Computed values

Q: What does r²SCAN+rVV10 give for the removal of one surface atom as Mo(g) on N-covered Mo(211) at a coverage of 8.3 N atoms/nm², starting from the clean surface (A = 0.97 nm² per surface cell) (remark: not checked against measurements; a rebuilt layer, which a real surface needn't reach; an upper bound; r2SCAN+rVV10's magnetism here may be an artefact)?
A: The minimum removal energy over the sites sampled, any ligands coming from the surface is 6.63 eV.